Formula & Symmetry & Theory & Remark & Highest-frequency Γ mode without LO–TO splitting [1/cm] \\
\hline
Au2AgAl & P4/mmm & SevenNet-l3i5 (machine-learned potential) & doubtful: it relaxed to a cell whose proportions differ from the given one's by over 8%; without LO-TO splitting & 245 \\
Cs₂SN₂ & R-3m, rhombohedral & PET-MAD-S 1.6+D3(BJ) (machine-learned potential) & without LO-TO splitting & 2334 \\
Pb₄CdSTe₄ & R-3m, rhombohedral & PET-OMAD-S (machine-learned potential) & without LO-TO splitting & 177 \\
BaHgSn & P-6m2, hexagonal & PBEsol & without LO-TO splitting & 144 \\